First-principles data

α-cristobalite SiO2(101) with 4.9 single silanols per nm², reaction O-Mn(C5H5)* + H2 → O-MnH* + CpH (co-reactant's ligand exchange; following O-H* + MnCp2 → O-Mn(C5H5)* + CpH; the grafted Mn is bonded to one O and one OH of the surface), 1.63 nm² cell
functional: transition-state theory on ωB97M-V//r²SCAN+rVV10
remark: r2SCAN+rVV10 missed its lab check on barriers; a lower path may exist; a second program differs on some of this step's energies; the reference surface isn't in its lowest form; the reference surface relaxed to a lower form
log10 of the number of barrier crossings per second per free site from the gas at 1 Torr, 100 °C: -13.3
log10 of the number of barrier crossings per second per free site from the gas at 1 Torr, 200 °C: -9.7
log10 of the number of barrier crossings per second per free site from the gas at 1 Torr, 300 °C: -7.4
log10 of the number of barrier crossings per second per free site from the gas at 1 Torr, 400 °C: -5.8

H-terminated Si0.5Ge0.5(100)-(2×1) with one H per dimer atom, etch step (*Ge)2(*SiH)Ge• + NF3(g) → (*Ge)2(*SiH)GeF + NF2(g) (the dangling bond taking F from NF3), 1.22 nm² cell
functional: transition-state theory on rev-vdW-DF2//r²SCAN+rVV10
remark: r2SCAN+rVV10 missed its lab check on barriers; one random arrangement of the alloy; semilocal DFT tends to lower or remove radicals' barriers
decadic logarithm of the barrier-crossing frequency per vacant site in s⁻¹ from the gas at 1 Torr and 25 °C: 4.2
decadic logarithm of the barrier-crossing frequency per vacant site in s⁻¹ from the gas at 1 Torr and 250 °C: 3.8
decadic logarithm of the barrier-crossing frequency per vacant site in s⁻¹ from the gas at 1 Torr and 600 °C: 3.8

(2×1)-reconstructed Si(100) surface with each dimer atom capped by a single Br, etch step (*Si)2(*SiBr)SiBr + NH3(g) → (*Si)2(*SiBr)Si(NH2) + HBr(g) (NH3 replacing Br), 1.18 nm² cell
functional: transition-state theory on r²SCAN+rVV10
remark: this method missed its lab check on barriers; the products lie above the transition state
decadic logarithm of the barrier-crossing frequency per vacant site in s⁻¹ from the gas at 1 Torr and 25 °C: -0.6
decadic logarithm of the barrier-crossing frequency per vacant site in s⁻¹ from the gas at 1 Torr and 250 °C: 0.7
decadic logarithm of the barrier-crossing frequency per vacant site in s⁻¹ from the gas at 1 Torr and 600 °C: 1.5
decadic logarithm of the barrier-crossing rate constant in s⁻¹ from the adsorbed state at 25 °C: 5.0
decadic logarithm of the barrier-crossing rate constant in s⁻¹ from the adsorbed state at 250 °C: 7.2

otherwise H-covered diamond(001)-2×1, reaction B(CH3)3(g) → B(CH3)2* + CH3* (dissociative adsorption) at the two atoms of one dimer (bare C and bare C), 1.01 nm² cell
functional: transition-state theory on RPBE//r²SCAN+rVV10
remark: r2SCAN+rVV10 missed its lab check on barriers
log10 of the number of barrier crossings per second per free site from the gas at 1 Torr, 700 °C: -9.1
log10 of the number of barrier crossings per second per free site from the gas at 1 Torr, 900 °C: -7.7
log10 of the number of barrier crossings per second per free site from the gas at 1 Torr, 1100 °C: -6.6

(2×1)-reconstructed Ge(100) surface with each dimer atom capped by a single I, etch step (*Ge)2(*GeI)GeI + H2O(g) → (*Ge)2(*GeI)Ge(OH) + HI(g) (H2O replacing I), 1.28 nm² cell
functional: transition-state theory on RPBE//r²SCAN+rVV10
remark: r2SCAN+rVV10 missed its lab check on barriers
decadic logarithm of the barrier-crossing frequency per vacant site in s⁻¹ from the gas at 1 Torr and 25 °C: -20.0
decadic logarithm of the barrier-crossing frequency per vacant site in s⁻¹ from the gas at 1 Torr and 250 °C: -10.8
decadic logarithm of the barrier-crossing frequency per vacant site in s⁻¹ from the gas at 1 Torr and 600 °C: -5.8

mixed-dimer (2×4) reconstruction of otherwise bare InP(001), reaction H2(g) + Cl* → H* + HCl(g) (exchange with a surface group; the molecule's H atom bonds to the surface group's Cl atom, and the rest of the molecule stays on the surface) at a surface In atom, a neighbouring P bears H, 2.77 nm² cell
functional: transition-state theory on r²SCAN+rVV10
remark: not checked against measurements
log10 of the number of barrier crossings per second per free site from the gas at 1 Torr, 400 °C: -5.9
log10 of the number of barrier crossings per second per free site from the gas at 1 Torr, 550 °C: -4.1
log10 of the number of barrier crossings per second per free site from the gas at 1 Torr, 700 °C: -2.8

β-Si3N4(0001) with 6.0 Si-H and 6.0 NH per nm², etch step (*N)2(*NH)SiH + H2O(g) → (*N)2SiH(OH)···*NH2 (H2O adding across the Si-N back bond (to *NH)), 1.50 nm² cell
functional: transition-state theory on HSE06-D3(BJ)//r²SCAN+rVV10 with a CCSD(T) cluster correction
remark: r2SCAN+rVV10 missed its lab check on barriers
decadic logarithm of the barrier-crossing frequency per vacant site in s⁻¹ from the gas at 1 Torr and 25 °C: -21.1
decadic logarithm of the barrier-crossing frequency per vacant site in s⁻¹ from the gas at 1 Torr and 250 °C: -11.4
decadic logarithm of the barrier-crossing frequency per vacant site in s⁻¹ from the gas at 1 Torr and 600 °C: -6.1
decadic logarithm of the barrier-crossing rate constant in s⁻¹ from the adsorbed state at 25 °C: -16.1
decadic logarithm of the barrier-crossing rate constant in s⁻¹ from the adsorbed state at 250 °C: -4.2
decadic logarithm of the barrier-crossing rate constant in s⁻¹ from the adsorbed state at 600 °C: 2.0